1. tetragonal ZrNi2Si2 (I4/mmm, No. 139), (103) face, Ni termination above Si: DFT-r2SCAN work function 4.44 eV
2. rhombohedral HfZrCN (R3m, No. 160), (0001) face, N termination above Hf: DFT-r2SCAN work function 7.22 eV
3. V3S4 (C2/m), (100) surface, ending in S over V: DFT-r2SCAN work function 5.89 eV
4. tetragonal ordered Ba1.5Ca0.5Zn (P4mm, No. 99), (001) face, Ba termination above Zn: DFT-r2SCAN work function 2.63 eV